DFT results

According to PBEsol ΔSCF on r²SCAN+rVV10 geometries, a surface Zr atom (bonded to 6 O; 0.9 Å below the adsorbate-free surface's top heavy atom) beside reacted acetylacetone (enol) (split into C5H7O2 (on Zr) and H (on O)) on clean m-ZrO2(001) (surface concentration Γ = 0.93 nm⁻²) (remark: its lab check passed, but had no case like this; the surface is metastable, as it has a lower form; its calibration, in a metal, may not carry over; other products may be lower; less sure for a transition metal in a compound) has a Zr 3d5/2 binding energy (referenced to the vacuum level of the adsorbate-free surface, calibrated to one measured line) of 186.84 eV.